Computed values

A (001)-oriented surface of barium pyroborate [P2₁/c, No. 14] (outermost layer a half layer of O, subsurface BO, B, BaO₂, Ba, O, O, Ba, BaO₂, B, BO, 2 O and BO) was studied in r2SCAN meta-GGA, where its filled surface states above valence top equals 0.49 eV and its tensile surface stress averaged over directions equals -0.2 N/m. A (101)-oriented surface of Ca₅Ag₂Ga intermetallic [I4/mcm, No. 140] (outermost layer a half layer of Ca, subsurface Ca and Ag) was studied in r2SCAN meta-GGA, where its outer atoms move out from slab middle (Ca) equals -0.15 Å. Within HSE06 hybrid DFT, Ge on Zr's site next to Y on Zr's site in monoclinic ZrO2 [P21/c] (remark: shallow levels aren't counted) is found to have a lowest stable charge of -3 e. A (011)-oriented surface of C₁₆H₁₂CdN₁₀S₂ [P1̄, No. 2] (outermost layer H, subsurface CH) was studied in r²SCAN+rVV10, where its filled surface states above valence top equals 0.14 eV, its empty surface states below conduction bottom equals 0.21 eV and its tensile surface stress averaged over directions equals 0.0 N/m. Al_{Zn} in SrZn₂As₂O₈ [P2₁/c, No. 14] (at (0.08, 0.69, 0.05) on a 4e lattice site) was studied in r²SCAN with HSE06 band edges, where its unpaired electrons (charge +1) equals 0.00, its unpaired electrons (charge 0) equals 1 and its unpaired electrons (charge -1) equals 0.00. Within r2SCAN meta-GGA, a (100)-oriented surface of LuNi₄Au intermetallic [F4̄3m, No. 216] (outermost layer a half layer of Au, subsurface 2 Ni) is found to have a moment within spheres of topmost atoms (Ni) of 0.54 μB. Va_{F} in BABF [P6̄2c, No. 190] (in the growth limit that most favours this defect) was studied in r²SCAN with HSE06 band edges (remark: further charges may be stable), where its formation energy with Fermi level in mid gap equals -0.03 eV. A dilute Te solute in DyNi2Ga3 [P6/mmm] was studied in r2SCAN meta-GGA (remark: it replaces Dy), where its heat of solution at saturation equals 2.29 eV and its change of volume equals 0.0 Å³ per solute atom. As on N's site next to In on Ga's site in wurtzite GaN [P63mc] was studied in HSE06 hybrid DFT, where its binding energy (positive if they attract) (Fermi level at the valence band's top) equals -0.15 eV, its binding energy (positive if they attract) (Fermi level at mid-gap) equals -0.24 eV, its binding energy (positive if they attract) (Fermi level at the conduction band's bottom) equals -0.24 eV and its binding energy (positive if they attract) (between neutral defects) equals -0.24 eV. C_{Si}-Va_{Si} in 3C-silicon carbide [F4̄3m, No. 216] was studied in HSE06 hybrid DFT (remark: C_Si–v_Si can rearrange into a lower defect; shallow levels aren't counted), where its lowest stable charge equals -1 e. Within RPA+ on r²SCAN's orbitals, Ar hopping between interstitial positions in bixbyite yttrium oxide (charge state 0) (remark: this method missed its lab check) is found to have a migration barrier (in all three dimensions) of 1.88 eV. Within r²SCAN+rVV10 with HSE06 band edges, Se vacancy in InGa3Se4 [P63mc] (site 2b at 1/3 2/3 0.46, in the growth that favours it most) (remark: further charges may be stable) is found to have a formation energy with Fermi level in mid gap of 0.42 eV. Within HSE06 hybrid DFT, a (201̄)-oriented surface of monoclinic CoC₂O₄·2H₂O (outermost layer 2 H, subsurface O, from the bulk band edges) is found to have an ionization energy of 6.13 eV. The (100) surface of Sr2GaNbO6 [I4/m] (ending in half a plane of O over half a plane of O and Sr2GaNbO2, from the bulk band edges) was studied in r2SCAN meta-GGA, where its ionization energy equals 6.88 eV. A (100)-oriented surface of ruthenium niobium oxide (RuNbO₄) [I4₁md, No. 109] (outermost layer O, subsurface O and Ru₂Nb₂O₄) was studied in r2SCAN meta-GGA, where its work function equals 5.87 eV. A (112)-oriented surface of CaZn₂Al₂ intermetallic [I4/mmm, No. 139] (outermost layer Zn, subsurface CaAl₂) was studied in r2SCAN meta-GGA, where its tensile surface stress averaged over directions equals 0.7 N/m.